Computed values

Task: estimate the PBEsol result for rhombohedral Al<sub>5</sub>N<sub>2</sub>As<sub>2</sub>Sb (R3m, #160).
Answer: calculated E<sub>gap</sub> 0.00 eV

Q: What does PET-OMAD-S (machine-learned potential) give for B5Al3PSb7 (Pmm2) (remark: without LO-TO splitting)?
A: The highest-frequency Γ mode without LO–TO splitting is 599 cm^-1.

Task: estimate the MACE-MPA-0 (machine-learned potential) result for SrRu2O6 (P63/mcm).
Answer: isotropic shear modulus μ (Hill approximation) 27.06 GPa, Hill Young's modulus E<sub>H</sub> 72.87 GPa, C11 153.0 GPa, C12 97.03 GPa, C13 38.47 GPa and C33 99.30 GPa

Q: What does HSE06 give for tetragonal YFe<sub>2</sub>CoC (P4/mmm, #123)?
A: The V/N is 13.9 Å^3/atom.

Q: What does PBEsol give for tetragonal Lu<sub>4</sub>CuIn<sub>3</sub> (P4/mmm, #123) (biaxial ε<sub>∥</sub> = +0.8%, (001) plane)?
A: The V/N is 22.8 Å^3/atom.

Q: What does r2SCAN give for rhombohedral V<sub>4</sub>Nb<sub>3</sub> (R-3m, #166)?
A: The density ρ is 7.447 g/cm^3, the average distance from each atom to its closest neighbor is 2.628 Å, the a-axis length is 4.431 Å, the c-axis length is 18.98 Å and the average nearest-neighbor distance at the 8-coordinate Nb site is 2.733 Å.

Q: What does LDA give for monoclinic SnPt<sub>3</sub>S<sub>8</sub> (C2/m, #12) (biaxial ε<sub>∥</sub> = -2.4%, (100) plane) (remark: doubtful)?
A: The hole conductivity effective mass (directional harmonic mean) is 0.652 m0.

Q: What does LDA give for tetragonal MnAgIn<sub>2</sub>Te<sub>4</sub> (I-42m, #121)?
A: The near-Fermi-level density of states (DOS, window half-width ≈ 0.2 eV) is 0.357 states/eV per atom, the spin polarization near the Fermi level is -79.81 % and the maximum atom-resolved spin moment is 3.704 Bohr magnetons.

Task: estimate the HSE06 result for Mg3PdAu5Zn3 (Imm2) (+1.5% uniaxial strain along [100]).
Answer: near-Fermi-level density of states (DOS, window half-width ≈ 0.4 eV) 0.228 states/eV per atom, strain energy per atom 1.159 meV atom⁻¹ and uniaxial normal stress (compression negative) 0.919 GPa

Task: estimate the PBEsol result for CdV2O4 (Cmcm) (remark: not the ground state; doubtful).
Answer: a-axis length 3.082 Å, length of lattice vector b 9.147 Å and c-axis length 9.862 Å

Task: estimate the SevenNet-l3i5 (machine-learned potential) result for rhombohedral TiTlBr<sub>6</sub> (R-3, #148).
Answer: E<sub>f</sub> -1.05 eV atom⁻¹

Q: What does PET-OMat-S (machine-learned potential) give for tetragonal TiNi<sub>2</sub>Ga (P4/mmm, #123)?
A: The K<sub>0</sub> is 150 GPa.

Q: What does PBEsol give for double perovskite Sr<sub>2</sub>AlTaO<sub>6</sub> (under biaxial strain of +1.5% in the (110) plane, other dimensions fixed)?
A: The strong-absorption onset (α = 10 μm⁻¹) is 4.304 eV, the reflectivity R(λ = 589 nm) is 14.91 %, the refractive index n (λ = 589 nm) is 2.258, the extinction coefficient k at 589 nm is 0.000, the refractive index n (λ = 193 nm) is 2.012 and the extinction coefficient k at 193 nm is 0.669.

Q: What does PBEsol give for tetragonal LiClF (I4/mmm, #139)?
A: The E<sub>f</sub> is -1.81 eV atom⁻¹.

Q: What does r²SCAN-L give for tetragonal MgAg<sub>5</sub>Al<sub>4</sub> (P4/mmm, #123)?
A: The near-Fermi-level density of states (DOS, window half-width ≈ 0.2 eV) is 0.258 states/eV per atom.

Task: estimate the PBEsol result for orthorhombic Rh<sub>3</sub>AgCu<sub>2</sub>Al<sub>2</sub> (Pmmm, #47) (+1.6% strain along [010], no Poisson relaxation).
Answer: near-Fermi-level density of states (DOS, window half-width ≈ 0.2 eV) 0.376 states/eV per atom, strain energy per atom 3.269 meV atom⁻¹ and uniaxial normal stress (compression negative) 4.848 GPa

Task: estimate the AM05 result for rhombohedral CuAlTe<sub>2</sub> (R3m, #160).
Answer: near-Fermi-level density of states (DOS, window half-width ≈ 0.2 eV) 0.090 states/eV per atom

Task: estimate the SevenNet-l3i5 (machine-learned potential) result for orthorhombic PtCo<sub>5</sub>Al<sub>6</sub> (Cmmm, #65) (remark: without LO-TO splitting).
Answer: highest-frequency Γ mode without LO–TO splitting 381 cm^-1

Q: What does PET-OMAD-S (machine-learned potential) give for SnSi6C3Ge4 (Imm2)?
A: The E<sub>f</sub> is 0.29 eV atom⁻¹.

Q: What does PET-MAD-S 1.6+D3(BJ) (machine-learned potential) give for chalcopyrite CuAlS<sub>2</sub> (+6.75% shear deformation between [100] and [001])?
A: The strain energy per atom is 11.60 meV atom⁻¹ and the shear stress is 3.152 GPa.

Q: What does PBEsol give for Fe2AgAl3 (P4/mmm)?
A: The K<sub>0</sub> is 150 GPa.

Task: estimate the M11-L result for Al5PAs2Sb2 (I-4m2).
Answer: calculated lowest direct bandgap 1.720 eV

Q: What does optPBE-vdW give for orthorhombic MgSc<sub>5</sub>Mn<sub>3</sub>Ni<sub>3</sub> (Imm2, #44)?
A: The near-Fermi-level density of states (DOS, window half-width ≈ 0.4 eV) is 1.236 states/eV per atom, the spin polarization near the Fermi level is -51.84 % and the maximum atom-resolved spin moment is 2.684 Bohr magnetons.

Q: What does OFR2 give for Co2AlInO8 (P-1) (spins ferromagnetic)?
A: The near-Fermi-level density of states (DOS, window half-width ≈ 0.4 eV) is 0.415 states/eV per atom, the spin polarization near the Fermi level is -82.13 % and the maximum atom-resolved spin moment is 0.826 Bohr magnetons.

Task: estimate the HSE06+D3 result for triclinic C<sub>10</sub>H<sub>9</sub>N<sub>3</sub> (P-1, #2) (pressurized to 2 GPa).
Answer: d<sub>max</sub> from N to its first coordination shell 1.448 Å and volumetric change -11.83 %

Task: estimate the HSE06+D3(BJ) result for monoclinic Ta<sub>2</sub>MoS<sub>5</sub>Se (Cm, #8) (+1.5% shear deformation between [100] and [010]).
Answer: calculated E<sub>gap</sub> 0.00 eV

Task: estimate the PBEsol result for LiZrPtGa (F-43m).
Answer: K<sub>0</sub> 143 GPa

Q: What does MS-PBEl give for Sc3RuIr2Al3 (P-62m) (on the lattice of Sc3RuIr2Ga3) (remark: doubtful)?
A: The near-Fermi-level density of states (DOS, window half-width ≈ 0.2 eV) is 0.749 states/eV per atom.

Q: What does PBEsol+DMFT give for trigonal CoNi<sub>2</sub>Cu<sub>2</sub> (P-3m1, #164)?
A: The maximum PM-phase persistent d-shell moment is 0.956 Bohr magnetons, the largest instantaneous d-electron local moment is 1.651 Bohr magnetons and the quasi-particle mass in units of the bare band mass is 2.260.

Task: estimate the PET-MAD-S 1.6 (machine-learned potential) result for trigonal Ta<sub>3</sub>VC<sub>2</sub>P<sub>2</sub> (P-3m1, #164).
Answer: isotropic shear modulus μ (Hill approximation) 129.5 GPa, Hill Young's modulus E<sub>H</sub> 322.4 GPa, C11 331.9 GPa, C12 128.3 GPa, C13 147.2 GPa and C33 398.1 GPa

Q: What does r2SCAN give for trigonal In<sub>5</sub>AlP<sub>4</sub>As<sub>2</sub> (P3m1, #156) (biaxial ε<sub>∥</sub> = +1%, (11-20) plane)?
A: The V/N is 26.0 Å^3/atom.

Q: What does HSE06 give for Cu4In4Se7S (Imm2) (-3.6% uniaxial strain along [010], other dimensions held)?
A: The calculated lowest direct bandgap is 0.758 eV.